Task: estimate the r²SCAN+rVV10 with HSE06 band edges result for a tellurium-site vacancy in chalcopyrite LiAlTe2.
Answer: (0/2+) charge transition level above the VBM 0.84 eV, (0/2+) charge transition level below the CBM 2.25 eV, (-/0) charge transition level above the VBM 2.58 eV, (-/0) charge transition level below the CBM 0.50 eV, (2-/-) charge transition level above the VBM 2.65 eV and (2-/-) charge transition level below the CBM 0.43 eV